Computed values

We ran LAK on r2SCAN geometries on a Ga atom (bonded to 4 O; 3.53 Å from the defect) at an O vacancy holding one H (charge -1; as H on metal; the missing O was bonded to 2 In and 2 Zn; nearest metals In at 1.5 Å, In at 2.1 Å, Zn at 2.5 Å, Zn at 2.6 Å and Ga at 3.9 Å) in reduced-density amorphous InGaZnO4 (ρ = 5.24 g cm⁻³) (remark: such values missed their lab check; a learned potential made the glass; metals trap two of the electrons, and in HSE06 such forms are almost never as stable as charge +1) and found that its ⁷¹Ga C_Q is 17.1 MHz.